First-principles data

ScRhZn₃Cd (R3m, rhombohedral); WC (remark: doubtful: it includes the strain energy of another functional's geometry); energy of mixing from ScRhZn4 and ScRhCd4 in the F-43m structure 38.60 meV/atom